Simulation summary

r2SCAN meta-GGA gives AlFe$_{2}$Si [Fm$\bar{3}$m, cubic] a magnon bandwidth of 99 meV.
r2SCAN meta-GGA predicts that CoLa$_{4}$Si [P$\bar{1}$, triclinic] has an E$_{form}$ of -0.28 eV/atom.
r2SCAN meta-GGA gives Fe$_{6}$Ga$_{6}$Tb [Immm, orthorhombic] a N_5d(E$_{F}$) of Tb in states/(eV·Tb atom) of 0.39, a N_3d(E$_{F}$) of Fe in states/(eV·Fe atom) of 0.49, a N_4s(E$_{F}$) of Ga in states/(eV·Ga atom) of 0.024 and a N_4p(E$_{F}$) of Ga in states/(eV·Ga atom) of 0.26.
r2SCAN meta-GGA gives Cu$_{9}$ScSn$_{2}$ [R$\bar{3}$m, rhombohedral] an E$_{form}$ of -0.06 eV/atom.
r2SCAN meta-GGA gives ZnMnCr4S8 [F-43m] a band gap pressure coefficient of -47.9 meV/GPa, a calculated volumetric deformation potential of the energy gap of 4.35 eV, a calculated logarithmic volume derivative of the minimum direct bandgap of 4.35 eV, a log-log slope of magnetic moment versus volume of 0.43 and a bulk modulus of 90.7 GPa.
r2SCAN+rVV10 gives HgITe [C2/m, monoclinic] a per-atom electron population of the occupied I(5p) states of 5.5 and a centre of gravity of the occupied I 5p states with respect to the top of the valence band of -2.09 eV.
r2SCAN meta-GGA gives HfLi$_{2}$NpO$_{6}$ [P2$_{1}$/c, monoclinic] a V/N of 11.7 Å³/atom.
r2SCAN meta-GGA gives Al$_{9}$Ni$_{2}$Y$_{3}$ [Immm, orthorhombic] a color coordinate L* of 78, a colour parameter a* of -1, a CIELAB b* of 2 and a CIELAB chroma C* of 2.
r2SCAN + SOC predicts that GeK$_{2}$O$_{21}$S$_{6}$ [P$\bar{3}$, trigonal] has a spin-orbit-induced spin splitting in the valence band of 0.00 meV, a valence-band spin-splitting strength α$_{v}$ of 0.00 eV Å, a magnitude of the conduction-band spin splitting of 0.00 meV and a spin-splitting coefficient α$_{CB}$ of 0.00 eV Å.
r2SCAN+U shifted to the HSE06 gap gives K$_{3}$MoO$_{8}$Sc$_{3}$ [C2/m, monoclinic] a long-wavelength refractive index of 1.94, a high-frequency dielectric constant ε$_{∞}$ of 3.77, an index of refraction n for 589 nm light of 2.00, a birefringence Δn at long wavelengths of 0.157, an optical anisotropy Δn (589 nm) of 0.182 and an E$_{onset}$ (direct absorption, α = 1/μm) of 3.46 eV.
r2SCAN meta-GGA predicts that Ga$_{5}$SnTi$_{4}$ [P4/m, tetragonal] has a Re(ε) at 633 nm of 3.8 and an optical dielectric constant (imaginary part, 633 nm) of 19.
r2SCAN meta-GGA gives NaYW2O8 [I-4] an energy above the convex hull of 0.0 meV/atom, a crystal binding energy relative to isolated atoms of 6.40 eV/atom, a mass density of 6.66 g/cm^3 and a formation energy per atom including spin-orbit coupling of -2.735 eV/atom.
r2SCAN meta-GGA gives AgAl$_{6}$Zn$_{5}$ [Cmmm, orthorhombic] a K$_{0}$ of 90 GPa.
r2SCAN meta-GGA predicts that La2O2(CN2) [P-3m1] has an average electron effective mass of 1.80 m_0.
r2SCAN meta-GGA gives Sc$_{5}$Sn$_{2}$ [C2/c, monoclinic] a per-atom electron population of the occupied Sc(3d) states of 1.9, a mean energy of the filled scandium 3d states measured from the Fermi level of -1.21 eV, a per-atom electron population of the occupied Sn(5s) states of 1.4, a mean energy of the filled tin 5s states measured from the Fermi level of -7.84 eV, a per-atom electron population of the occupied Sn(5p) states of 3.3 and a mean energy of the filled tin 5p states measured from the Fermi level of -2.62 eV.
r2SCAN meta-GGA predicts that hafnium mononitride [P6$_{3}$/mmc, hexagonal] has a Hf–N nearest-neighbor distance of 2.27 Å.